Calculated properties

AlFeNi2 [Fm-3m, no. 225]; r2SCAN meta-GGA; formation energy: -0.35 eV/atom
chalcopyrite magnesium germanium diarsenide; AMSET (on r²SCAN's bands); mobility of electrons in the cell: 2224.6 cm²/(V s); mobility of holes in the cell: 381.1 cm²/(V s)
Hf3GaN2 [P63/mmc, no. 194]; r2SCAN meta-GGA; bulk modulus: 190 GPa
Sc2In4O9 [P-3c1]; r2SCAN meta-GGA; volume: 12.4 Å³/atom
Sr5Mn2N6 [C2/c]; r2SCAN meta-GGA; bulk modulus: 80 GPa
ScAlTe3 [Ama2]; the RPA on formation and cohesion (on r²SCAN's orbitals); formation energy by the RPA: -1.00 eV per atom; cohesive energy by the RPA: 3.76 eV per atom
Ni4ZrAs2 [P42/mnm, no. 136]; r2SCAN meta-GGA; volume: 13.2 Å³/atom
nickel(II) niobate [P42/mnm, no. 136]; r2SCAN meta-GGA; magnetic moment: 0.00 μB/atom